First-principles data

tetragonal Ba₂ZrFeO₆ [I4/mmm], neutral O vacancy (V(O)), 30-atom cell, chemical potentials of the pure elements / HSE (remark: doubtful: it includes the strain energy of another functional's geometry) / defect formation energy 0.1 eV
monoclinic Na₂MnNiO₄ [P2/m], neutral Mn vacancy (V(Mn)), 32-atom cell, chemical potentials of the pure elements / TM (remark: doubtful: it includes the strain energy of another functional's geometry) / defect formation energy 5.0 eV
BaRuCoO5 [C2/c], neutral O vacancy (site 1 of 3), 32-atom cell, from the pure elements / r²SCAN (remark: doubtful) / defect formation energy 2.5 eV
hexagonal Mg₁₄YSn [P6̄m2], neutral Sn-on-Mg antisite defect (Sn(Mg)) (next to 12 Mg), 32-atom cell, chemical potentials of the pure elements / LDA (remark: doubtful: it includes the strain energy of another functional's geometry) / defect formation energy -0.4 eV
orthorhombic PtAu₄Ag [Cmc2₁], neutral Ag vacancy (V(Ag)), 36-atom cell, chemical potentials of the pure elements / HSE (remark: doubtful: it includes the strain energy of another functional's geometry) / defect formation energy 0.9 eV
TlYbS2 [R-3m], neutral H interstitial, 28-atom cell, from the pure elements / GGA-PBEsol / defect formation energy 1.7 eV
monoclinic Y₃In₃Ga₂N₈ [Pm], neutral Y-on-In antisite defect (Y(In)) (site 1 of 3), 32-atom cell, chemical potentials of the pure elements / HSE (remark: doubtful: it includes the strain energy of another functional's geometry) / defect formation energy -3.2 eV
PtAuBi2 [R-3m], neutral Au vacancy, 28-atom cell, from the pure elements / MACE-MPA-0 (machine-learned potential) / defect formation energy -0.3 eV
rhombohedral palladium monotelluride [R3m], neutral Pd self-interstitial (Pdᵢ), supercell of 30 atoms, under tellurium-rich conditions / PET-OMAD-S (machine-learned potential) / defect formation energy 0.7 eV
rhombohedral Y₃RuO₆ [R3̄], neutral Ru vacancy (V(Ru)) (site 2 of 2), 40-atom cell, chemical potentials of the pure elements / r²SCAN (remark: doubtful: it includes the strain energy of another functional's geometry) / defect formation energy 4.8 eV
rhombohedral Hg₂Zn₆S₅Se₃ [R3m], neutral S vacancy (V(S)) (site 2 of 5), 48-atom cell, chemical potentials of the pure elements / GGA-PBEsol / defect formation energy 2.3 eV
rhombohedral FrRb₂Ag₃Sb₂ [R3̄m], neutral Fr-on-Rb antisite defect (Fr(Rb)), 32-atom cell, chemical potentials of the pure elements / HSE (remark: doubtful: it includes the strain energy of another functional's geometry) / defect formation energy 0.3 eV
PtVMoSe6, neutral Se vacancy (next to 2 Mo and 1 V) in a sheet, 27-atom cell, from the pure elements / GGA-PBEsol / defect formation energy 2.6 eV
hexagonal La₂PdAgGe₂ [P6̄m2], neutral La vacancy (V(La)), 24-atom cell, chemical potentials of the pure elements / PET-MAD-S 1.6 (machine-learned potential) / defect formation energy 4.4 eV
cubic ZnSn₂ [Fm3̄m], neutral interstitial H atom (Hᵢ), supercell of 24 atoms, under tin-rich conditions / HSE (remark: doubtful: it includes the strain energy of another functional's geometry) / defect formation energy 1.2 eV
rhombohedral K₅F₄Cl [R3̄m], neutral Cl vacancy (V(Cl)), 40-atom cell, chemical potentials of the pure elements / SevenNet-0 (machine-learned potential) / defect formation energy 1.9 eV